Calculated properties

## GaInAg2Sr [Imm2]
r²SCAN results
quadrupole coupling size (In): 81.0 MHz
highest NQR line (In): 12.9 MHz
field gradient Vzz (Ga): -1.07 ×10²¹ V/m²
field gradient's asymmetry (Ga): 0.16
quadrupole coupling size (Ga): 4.41 MHz
highest NQR line (Ga): 2.21 MHz

## Zn3Ag2Y2 [C2/m]
r²SCAN results
mean Bader charge (Y): 1.62 e
mean Bader charge (Ag): -1.06 e
mean Bader charge (Zn): -0.37 e

## Rh6HoGe4 [P-6m2]
r²SCAN results
states at the Fermi level per eV per atom of its element (Ho 5d): 0.32
states at the Fermi level per eV per atom of its element (Rh 4d): 0.42
states at the Fermi level per eV per atom of its element (Ge 4s): 0.047
states at the Fermi level per eV per atom of its element (Ge 4p): 0.14

## AlNiCoZr [F-43m]
r²SCAN results
wavelength (dip in reflectance): 460 nm
reflectance (dip in reflectance): 38 %

## Zr2IrGe2 [C2/m]
r²SCAN results
nearest neighbours (Ir–Ge): 2.46 Å
nearest neighbours (Zr–Ge): 2.78 Å

## Ga4CuPdY2 [Amm2]
r²SCAN results
states at the Fermi level per eV per atom of its element (Y 4d): 0.51
states at the Fermi level per eV per atom of its element (Pd 4d): 0.11
states at the Fermi level per eV per atom of its element (Cu 3d): 0.076
states at the Fermi level per eV per atom of its element (Ga 4s): 0.022
states at the Fermi level per eV per atom of its element (Ga 4p): 0.17

## Sn2RbBrCl4 [I4/mcm]
r²SCAN+rVV10 results
volume: 29.6 Å³ per atom

## In6Ni5La7Ge3 [P-6]
r²SCAN results
plasma frequency: 1.44 eV
rms Fermi velocity: 1.76 ×10⁵ m/s
resistivity times mean free path: 48.7 ×10⁻¹⁶ Ω m²
lowest plasma frequency: 1.02 eV
highest plasma frequency: 2.04 eV
resistivity times mean free path along best axis: 26.7 ×10⁻¹⁶ Ω m²

## P2Te4O13 [P2_1/c]
r²SCAN+rVV10 results
bulk over shear modulus: 1.72
longitudinal sound speed: 4.24 km/s
transverse sound speed: 2.42 km/s
mean sound speed: 2.69 km/s
Debye temperature: 335 K
minimum lattice thermal conductivity: 0.88 W/(m K)

## Ca4GeBr5 [C2/m]
r²SCAN+rVV10 results
field gradient Vzz (Ge): 23.9 ×10²¹ V/m²
field gradient's asymmetry (Ge): 0.26
quadrupole coupling size (Ge): 113 MHz
highest NQR line (Ge): 18.8 MHz

## Co7Ge3 [C2/m]
r²SCAN results
remark: metallic, and in good metals electrons carry most of the heat
bulk over shear modulus: 2.61
longitudinal sound speed: 5.63 km/s
transverse sound speed: 2.83 km/s
mean sound speed: 3.18 km/s
Debye temperature: 419 K
minimum lattice thermal conductivity: 1.2 W/(m K)

## VNCl4 [P-1]
r²SCAN+U+rVV10 results
field gradient Vzz (V): -10.3 ×10²¹ V/m²
field gradient's asymmetry (V): 0.15
quadrupole coupling size (V): 12.9 MHz
highest NQR line (V): 2.77 MHz
field gradient Vzz (N): 4.66 ×10²¹ V/m²
field gradient's asymmetry (N): 0.17